Calculated properties

TiN(111) covered by 2/3 ML O + 1/3 ML OH, both on the N sites that continue the bulk lattice, surface Ti atom (bonded to 3 O, and to O and N of the adsorbate; 0.8 Å above the adsorbate-free surface's top heavy atom) beside intact adsorbed NO, adsorbed at a surface density of 1.08 × 10¹⁴ per cm² | r2SCAN+rVV10 (remark: an idealized termination; a bond of the surface opens) | shortest bond length Ti-O 1.83 Å | longest bond length Ti-O 1.89 Å | bond length Ti-O (to the adsorbate) 1.86 Å | bond length Ti-N (to the adsorbate) 2.06 Å
chlorinated rutile TiO2(110), with 2.6 terminal Cl and 2.6 bridging Cl per nm², surface Ti atom (bonded to 4 O and 2 Cl; 2.6 Å below the surface's top heavy atom) | r2SCAN+rVV10 | shortest bond length Ti-O 1.83 Å | longest bond length Ti-O 2.01 Å | shortest bond length Ti-Cl 2.47 Å | longest bond length Ti-Cl 2.50 Å